When a neutral Pt vacancy (10-fold site) in Pt5SnSb in P4/mmm (28-atom cell, from the pure elements) is calculated with HSE06 (remark: doubtful: it includes the strain energy of another functional's geometry), the formation enthalpy is 1.02 eV.

We ran r2SCAN on P at the Ge position (PGe) (site 4 of 5) in SnGe₅ in P6₃mc (sublattice concentration 1/40) and found that its unit-cell parameter a is 4.117 Å, its c lattice constant is 20.29 Å, its mean dopant-site bond length (CN = 4) is 2.466 Å and its change in average atomic volume is -0.218 %.

When HgPdTl₂Cl₆ in C2/m is calculated with rSCAN (remark: doubtful), the m_e* is 1.98 m₀.

We ran r2SCAN on the L12 AgPt₃ (3 1 1) surface in Pm3̄m (4.8-Å-thick slab) and found that its average distance from each atom to its closest neighbor is 2.596 Å, its film thickness (nucleus to nucleus) is 3.320 Å and its shortest interatomic contact is 2.532 Å.